First-principles data

We ran r2SCAN meta-GGA on Ag at an interstitial site (Ag(i)) in Ti2S (Pnnm) (remark: with one S atom pushed out of its site, with the framework broken) and found that its interstitial silver binding energy is -3.86 eV.
We ran r2SCAN+rVV10 on the (101) surface plane of Cu16Mg7PdGe8Te32 (I-42m) and found that its E_surf is 0.58 J/m^2.
When Pd6AgHg5 (P2/m) is calculated with r2SCAN meta-GGA, the G is 38 GPa and the E-modulus is 105 GPa.
When Th2Cu2In (P4/mbm) is calculated with r2SCAN meta-GGA, the heat of formation is -0.30 eV atom⁻¹.
When Ni2GaS3 (Cc) is calculated with r2SCAN meta-GGA, the heat of formation is -0.57 eV atom⁻¹.
We ran r2SCAN+rVV10 on a neutral Se vacancy (VSe) in Cd5SeS4 (Cmc21) and found that its change in net spin moment caused by a single vacancy is 0.00 μB.
We ran r2SCAN meta-GGA on the (110) surface plane of ThTi2O6 (C2/c) (remark: about 1.1 eV less on a face of like energy) and found that its semilocal EA is 4.18 eV and its semilocal ionisation potential IP = E_vac − EV is 7.90 eV.
We ran HSEsol on Mg16Cd7SnTe8Se16 (Pm) and found that its heat of formation is -1.05 eV atom⁻¹.
We ran r2SCAN+rVV10 on the (201) surface plane of In3AsSe3 (Cm) and found that its E_surf is 0.55 J/m^2.
When Cd2Ge2AsP3 (C2) is calculated with r2SCAN meta-GGA, the computed VBM–CBM gap is 0.95 eV.
When FeTi5Nb18O36 (P3) is calculated with r2SCAN+U, the crystallographic density Dx is 5.37 g/cm^3, the E_compound − E_competing phases is 36 meV atom⁻¹ and the density of states at the Fermi level is 0.12 per eV per atom.
When NiSc24Se24S23 (P1) is calculated with r2SCAN meta-GGA, the bulk modulus B0 is 51 GPa.
We ran r2SCAN meta-GGA on CoTeO4 (P21/c) and found that its heat of formation is -1.14 eV atom⁻¹.
We ran r2SCAN+rVV10 on La16MgCu15Sb32 (I-42m) and found that its crystallographic density Dx is 7.39 g/cm^3, its E_compound − E_competing phases is 2 meV atom⁻¹, its cohesive energy per atom is 4.30 eV atom⁻¹ and its density of states at the Fermi level is 0.29 per eV per atom.
When Cs2SCl6 (Fm-3m) is calculated with r2SCAN+rVV10, the G is 9 GPa and the E-modulus is 22 GPa.
We ran r2SCAN meta-GGA on a neutral S vacancy (VS) in Cs2CuNbS4 (Fddd) and found that its change in net spin moment caused by a single vacancy is 0.00 μB.